Computed values

compound; symmetry; system; theory; remark; result
monoclinic YCuAl2; C2/m, monoclinic; neutral Al monovacancy, 36-atom simulation cell; DFT-PBEsol; -; near-Fermi-level density of states (DOS, window half-width ≈ 0.4 eV) 0.556 states/eV per atom
triclinic TaW3S7Te; P1, triclinic; -; DFT (LDA); doubtful; near-Fermi-level density of states (DOS, window half-width ≈ 0.4 eV) 0.287 states/eV per atom
cubic V6MnIn; Pm-3, cubic; neutral vanadium on the In site, 32-atom simulation cell; MS1; -; near-Fermi-level density of states (DOS, window half-width ≈ 0.4 eV) 0.966 states/eV per atom
orthorhombic TiSi (titanium monosilicide); Cmcm, orthorhombic; neutral Si monovacancy, 24-atom simulation cell; BEEF-vdW; -; near-Fermi-level density of states (DOS, window half-width ≈ 0.4 eV) 0.622 states/eV per atom
orthorhombic Ag2La4HgSn; Pmmm, orthorhombic; -; AM05; -; near-Fermi-level density of states (DOS, window half-width ≈ 0.4 eV) 0.930 states/eV per atom
hexagonal Ti3Mn3SiAs2; P-62m, hexagonal; Al substitutional on As, substituted fraction x = 1/6; DFT-PBEsol; doubtful: it relaxed to a cell whose proportions differ from the given one's by over 8%; "near-Fermi-level density of states (DOS, window half-width ≈ 0.4 eV) 0.757 states/eV per atom; spin polarization near EF 1.82 %; net μ_spin per cell 0.137 Bohr magnetons; largest atomic spin magnetic moment 0.029 Bohr magnetons"
cubic WCr4Al; F-43m, cubic; Sb substitutional on Cr, substituted fraction x = 1/16; DFT-HSE06; -; near-Fermi-level density of states (DOS, window half-width ≈ 0.4 eV) 0.372 states/eV per atom
tetragonal YNb2Pd9; P4/mmm, tetragonal; neutral Nb on the Pd site (site 3 of 4), 24-atom simulation cell; optB88-vdW; -; near-Fermi-level density of states (DOS, window half-width ≈ 0.4 eV) 0.539 states/eV per atom